## HfO2 in Pca21, Sc on Hf's site next to Ta on Hf's site, in its lowest form at each charge
HSE06 results
remark: the supercell may bias an open shell's anisotropy; its two charges lie on unlike sites or axes; not checked against measurements
transition level above the valence band top at a hydrostatic volume change of -1.5% (0/-1): 4.891 eV
transition level above the valence band top at a hydrostatic volume change of +1.5% (0/-1): 4.787 eV
transition level above the valence band top at -2% biaxial strain in the (001) plane (0/-1): 4.891 eV
transition level above the valence band top at +2% biaxial strain in the (001) plane (0/-1): 4.787 eV
transition level above the valence band top at -1% strain under uniaxial stress along [100] (0/-1): 4.810 eV
transition level above the valence band top at +1% strain under uniaxial stress along [100] (0/-1): 4.861 eV

## alpha-quartz SiO2 in P3221, Hf on Si's site next to Hf on Si's site, in its lowest form at each charge
HSE06 results
remark: the pair may not be bound; the supercell may bias an open shell's anisotropy; not checked against measurements
transition level above the valence band top at a hydrostatic volume change of -1.5% (0/-1): 7.087 eV
transition level above the valence band top at a hydrostatic volume change of +1.5% (0/-1): 7.042 eV
transition level above the valence band top at -2% biaxial strain in the (001) plane (0/-1): 7.096 eV
transition level above the valence band top at -1% strain under uniaxial stress along [100] in the most favourable orientation (0/-1): 7.071 eV
transition level above the valence band top at +1% strain under uniaxial stress along [100] in the most favourable orientation (0/-1): 7.043 eV